Computed values

At the PBEsol on HSE06 geometries level, a defect pair of a vacancy on the P sublattice and a H interstitial (V(P)–H(i)) in gallium monophosphide (GaP) (charge -1, spin 1/2, about Cs symmetry, nucleus: P with 4 Ga at 2.35 to 2.40 Å, 2.4 Å from the atom with the most spin) (remark: the isotropic part lacks core polarization; in a test radical the isotropic part was over 25% off the all-electron value) shows an isotropic ³¹P hyperfine coupling a of 182 MHz and an axial ³¹P hyperfine coupling b (A∥ = a + 2b) of 17.6 MHz.

At the HSE06 level, a defect pair of a B atom occupying a Si lattice site and a P atom occupying a Si lattice site (BSi–PSi) in sinoite (disilicon dinitride oxide) (charge +1, spin 1/2, about C1 symmetry, nucleus: P with 1 O at 1.56 Å and 3 N at 1.63 to 1.66 Å, part of the defect, 4.17 Å from the atom with the most spin) (remark: not fully relaxed; the isotropic part lacks core polarization) shows an isotropic ³¹P hyperfine coupling a of 4.22 MHz and an axial ³¹P hyperfine coupling b (A∥ = a + 2b) of 0.82 MHz.

At the DD-PBE0 on HSE06 geometries level, a Fe atom occupying an In lattice site (FeIn) in indium monophosphide (InP) (charge -1, spin 2, about D2d symmetry, nucleus: P with 4 In at 2.56 to 2.57 Å, 6.42 Å from the atom with the most spin, mean of 8 alike) (remark: the isotropic part lacks core polarization) shows an isotropic ³¹P hyperfine coupling a of 4.62 MHz and an axial ³¹P hyperfine coupling b (A∥ = a + 2b) of 0.66 MHz.

At the r²SCAN on HSE06 geometries level, a defect pair of a P atom occupying a Si lattice site and a H interstitial (P(Si)–H(i)) in zircon-type ZrSiO4 (charge -1, spin 1/2, about C1 symmetry, nucleus: P with 1 H at 1.38 Å and 4 O at 1.58 to 1.71 Å, part of the defect, 3.83 Å from the atom with the most spin) (remark: this charge is never the stable one; the isotropic part lacks core polarization) shows an isotropic ³¹P hyperfine coupling a of 11.3 MHz and an axial ³¹P hyperfine coupling b (A∥ = a + 2b) of 3.81 MHz.

At the PBEsol on HSE06 geometries level, a defect pair of a F atom occupying an O lattice site and a P atom occupying a Si lattice site (FO–PSi) in tetragonal hafnium(IV) silicate (HfSiO4) in I41/amd, No. 141 (charge -1, spin 1/2, about C1 symmetry, nucleus: P with 3 O at 1.66 to 1.78 Å and 1 Si at 2.45 Å, part of the defect and with the most spin) (remark: this charge is never the stable one; the isotropic part lacks core polarization; in a test radical the isotropic part was over 25% off the all-electron value) shows an isotropic ³¹P hyperfine coupling a of 1537 MHz and an axial ³¹P hyperfine coupling b (A∥ = a + 2b) of 168 MHz.

According to DD-PBE0 on HSE06 geometries, a defect pair of a Mg atom occupying a Si lattice site and a P atom occupying a Si lattice site (MgSi–PSi) in beta-trisilicon tetranitride in P63/m, No. 176 (charge 0, spin 1/2, about C1 symmetry, nucleus: P with 4 N at 1.57 to 1.69 Å, part of the defect, 3.56 Å from the atom with the most spin) (remark: the isotropic part lacks core polarization) has an isotropic ³¹P hyperfine coupling a of -4.77 MHz and an axial ³¹P hyperfine coupling b (A∥ = a + 2b) of 0.85 MHz.